We ran r2SCAN on Al11CoLa (C2/m, #12) and found that its Re(ε) at 633 nm is -19 and its imaginary part of the dielectric constant at a wavelength of 633 nm is 31.
When BiRhY (Pnma, #62) is calculated with r2SCAN, the Re(ε) at 633 nm is 6.0 and the imaginary part of the dielectric constant at a wavelength of 633 nm is 12.
When La4Pb3 (I-43d) is calculated with r2SCAN, the Re(ε) at 633 nm is 6.9 and the imaginary part of the dielectric constant at a wavelength of 633 nm is 17.
We ran r2SCAN on Rh3ScC (Pm-3m, #221) and found that its Re(ε) at 633 nm is 20 and its imaginary part of the dielectric constant at a wavelength of 633 nm is 27.
We ran r2SCAN on Zn2LiK3F9 (P-3m1, #164) and found that its Re(ε) at 633 nm is 0.91 and its imaginary part of the dielectric constant at a wavelength of 633 nm is 0.21.
We ran r2SCAN on Nb6MoNi (I4/mmm) and found that its Re(ε) at 633 nm is -12 and its imaginary part of the dielectric constant at a wavelength of 633 nm is 30.
We ran r2SCAN on Sn4Au3PdSr2 (P-4m2, #115) and found that its Re(ε) at 633 nm is -5.8 and its imaginary part of the dielectric constant at a wavelength of 633 nm is 10.
We ran r2SCAN on AuAgRhSc (Pmmm, #47) and found that its Re(ε) at 633 nm is 4.3 and its imaginary part of the dielectric constant at a wavelength of 633 nm is 38.
When FeTaY (P4/nmm, #129) is calculated with r2SCAN, the Re(ε) at 633 nm is 4.9 and the imaginary part of the dielectric constant at a wavelength of 633 nm is 19.
When magnesium silver antimonide (MgAgSb) (Pnma, #62) is calculated with r2SCAN, the Re(ε) at 633 nm is 25 and the imaginary part of the dielectric constant at a wavelength of 633 nm is 22.
We ran r2SCAN on In6MgCa5 (Immm, #71) and found that its Re(ε) at 633 nm is -11 and its imaginary part of the dielectric constant at a wavelength of 633 nm is 12.
We ran r2SCAN on Zn6CuPtBa2 (R-3m, #166) and found that its Re(ε) at 633 nm is -6.0 and its imaginary part of the dielectric constant at a wavelength of 633 nm is 14.
When SnAu6Ca2 (P-3m1, #164) is calculated with r2SCAN, the Re(ε) at 633 nm is -15 and the imaginary part of the dielectric constant at a wavelength of 633 nm is 17.
When W2YSi2C (P4/mmm, #123) is calculated with r2SCAN, the Re(ε) at 633 nm is 6.8 and the imaginary part of the dielectric constant at a wavelength of 633 nm is 23.
We ran r2SCAN on MgAg6In2 (P42/mnm) and found that its Re(ε) at 633 nm is -16 and its imaginary part of the dielectric constant at a wavelength of 633 nm is 15.
When cubic barium bismuthate (Fm-3m, #225) is calculated with r2SCAN, the Re(ε) at 633 nm is 0.16 and the imaginary part of the dielectric constant at a wavelength of 633 nm is 2.4.
When NiTi6P2 (P-62m, #189) is calculated with r2SCAN, the Re(ε) at 633 nm is -0.40 and the imaginary part of the dielectric constant at a wavelength of 633 nm is 24.
When Ca7Pd3 (P63mc) is calculated with r2SCAN, the Re(ε) at 633 nm is -9.2 and the imaginary part of the dielectric constant at a wavelength of 633 nm is 7.8.
We ran r2SCAN on ZrFe2B2 (I4/mmm) and found that its Re(ε) at 633 nm is -2.3 and its imaginary part of the dielectric constant at a wavelength of 633 nm is 20.
We ran r2SCAN on Ba2PdO2F2 (I4/mmm) and found that its Re(ε) at 633 nm is 3.3 and its imaginary part of the dielectric constant at a wavelength of 633 nm is 0.38.
We ran r2SCAN on BaMg6Au4 (P-6m2) and found that its Re(ε) at 633 nm is -12 and its imaginary part of the dielectric constant at a wavelength of 633 nm is 17.
When SbP2 (C2/m, #12) is calculated with r²SCAN+rVV10, the Re(ε) at 633 nm is 12 and the imaginary part of the dielectric constant at a wavelength of 633 nm is 12.
We ran r2SCAN on InPd2La2 (P4/mbm, #127) and found that its Re(ε) at 633 nm is -2.0 and its imaginary part of the dielectric constant at a wavelength of 633 nm is 14.
We ran r²SCAN+rVV10 on SrBi3 (Pm-3m) and found that its Re(ε) at 633 nm is -22 and its imaginary part of the dielectric constant at a wavelength of 633 nm is 18.